First-principles data

Crystal  Case  Functional  Remark  Result
heavily Ge-doped 4H-SiC (P6_3mc) with 6.25% substitution on the C sublattice (3.0×10²¹ cm⁻³)  periodic array of neutral dopants, site beside 4 Si (hexagonal), at the undoped r2SCAN lattice, site symmetry 3m  r2SCAN  not checked against measurements; another form is close in energy, and other methods may prefer it  mean nearest-neighbor distance of Ge 2.118 Å; shortest nearest-neighbor distance of Ge 2.108 Å; longest nearest-neighbor distance of Ge 2.149 Å; displacement of Ge from the lattice site 0.04 Å; mean nearest-neighbor distance of the replaced atom in the undoped host 1.886 Å; mean linear lattice strain if the cell were freed 1.790 %
monoclinic β polymorph of Ga2O3 (C2/m) with Ga-site Ge doping (site fraction 4.17%, dopant density 1.6×10²¹/cm³)  periodic array of neutral dopants, site beside 4 O, at the undoped r2SCAN lattice, site symmetry m  r2SCAN  not checked against measurements; another form is close in energy, and other methods may prefer it  mean nearest-neighbor distance of Ge 1.784 Å; shortest nearest-neighbor distance of Ge 1.774 Å; longest nearest-neighbor distance of Ge 1.796 Å; displacement of Ge from the lattice site 0.01 Å; mean nearest-neighbor distance of the replaced atom in the undoped host 1.847 Å; mean linear lattice strain if the cell were freed 0.286 %
P6₃mc phase of ZnO with 1.39% of its zinc atoms replaced by germanium (5.9×10²⁰ cm⁻³)  periodic doping, neutral charge state, lattice vectors held at pristine r2SCAN values, 3m symmetry at the dopant  r2SCAN  not checked against measurements  mean nearest-neighbor distance of Ge 1.801 Å; shortest nearest-neighbor distance of Ge 1.800 Å; longest nearest-neighbor distance of Ge 1.803 Å; displacement of Ge from the lattice site 0.00 Å; mean nearest-neighbor distance of the replaced atom in the undoped host 1.973 Å
3C-SiC (F-43m) with Ge on 3.7% of the Si sites (1.8×10²¹ cm⁻³)  periodic array of neutral dopants, at the undoped r2SCAN lattice, site symmetry -43m  r2SCAN  not checked against measurements  mean nearest-neighbor distance of Ge 1.953 Å; displacement of Ge from the lattice site 0.00 Å; mean nearest-neighbor distance of the replaced atom in the undoped host 1.887 Å